{"formula": "CoIr₃C", "sg": "P4/mmm", "xc": "PET-OMat-S (machine-learned potential)", "B0 [GPa]": 277}
{"formula": "Li₆La₂C₂SeS", "sg": "Cm", "xc": "PET-MAD-S 1.6+D3(BJ) (machine-learned potential)", "B0 [GPa]": 65}
{"formula": "In4PN3", "sg": "P-43m", "xc": "PET-OMAD-S (machine-learned potential)", "B0 [GPa]": 107}
{"formula": "IrSbS", "sg": "Pmn2₁", "xc": "PET-OMAD-S (machine-learned potential)", "B0 [GPa]": 138}
{"formula": "V₄Co₄SnSi₃", "sg": "P-43m", "xc": "PET-OMat-S (machine-learned potential)", "B0 [GPa]": 174}
{"formula": "MnFe₃", "sg": "Pm-3m", "xc": "PBEsol", "remark": "doubtful", "B0 [GPa]": 321}
{"formula": "CoNiIrSi₆", "sg": "Imm2", "xc": "PET-OMat-S (machine-learned potential)", "B0 [GPa]": 169}
{"formula": "Te₅Se₃", "sg": "I4/mmm", "xc": "rev-vdW-DF2", "B0 [GPa]": 56}
{"formula": "TaNb5N6", "sg": "P-6", "xc": "MACE-MPA-0 (machine-learned potential)", "B0 [GPa]": 329}
{"formula": "As₃PNb₄O₁₆", "sg": "P1", "xc": "SevenNet-0 (machine-learned potential)", "B0 [GPa]": 56}
{"formula": "Ba₂MoWO₈", "sg": "I-4", "xc": "PET-OMat-S (machine-learned potential)", "B0 [GPa]": 54}
{"formula": "CdPb₂Cl₆", "sg": "P-31m", "xc": "PBEsol", "B0 [GPa]": 38}